We ran r2SCAN on Ba2Ag3In4Sn (P-4m2, tetragonal) and found that its L* value is 79, its a* (CIELAB colour) is 1, its CIE 1976 b* coordinate is 2 and its metric chroma C*ab is 2.

When Pd5AuBi4 (I4, tetragonal) is calculated with r2SCAN, the L* value is 87, the a* (CIELAB colour) is 0.00, the CIE 1976 b* coordinate is 3 and the metric chroma C*ab is 3.